1. an uncharged 180° domain wall in an SnS-type monolayer of Sn2STe (Sn and S above, Sn and Te below), started on a row with an upper metal, two walls per 10 cells: r²SCAN+rVV10 (remark: not checked against measurements; the wall may be at a saddle, and functionals differ widely) wall energy (negative if stripes are preferred) 72.15 meV/Å, wall width (from the steepest gradient between rows) 7.3 Å, peak polar displacement between the walls as a share of the uniform layer's 1.09
2. uncharged 180° domain wall in an NbOI2-type monolayer of NbOClI (Cl and I on alternate bridges, with the metals paired across Cl), started within a pair of chains, two walls per 2 cells: PBEsol (remark: not checked against measurements; the wall may be at a saddle, and functionals differ widely) wall energy (negative if stripes are preferred) 0.47 meV/Å, peak polar displacement between the walls as a share of the uniform layer's 0.89
3. uncharged 180° domain wall in an SnS-type monolayer of Pb2STe (Pb and S above, Pb and Te below), started between two rows, two walls per 6 cells: r²SCAN+rVV10 (remark: not checked against measurements; the wall may be at a saddle, and functionals differ widely) wall energy (negative if stripes are preferred) 19.47 meV/Å, peak polar displacement between the walls as a share of the uniform layer's 0.98